Simulation summary

According to r²SCAN+rVV10, the band of the bend of OH bonded to Si (mixed with the motion of the slab's own bonds; the lower in wavenumber of 2 such; one mode per cell) at the reacting site after the step Ru(chd)(CO)3 → Ru(chd)(CO)2* + CO (chd = 1,3-cyclohexadiene) on α-cristobalite SiO2(101) slab bearing 4.9 single silanols (≡Si-OH) per square nanometer of surface (1.6 nm² supercell) (remark: the product may have lower forms) has a fraction of the band's vibrational character from the assigned motion of 53 %.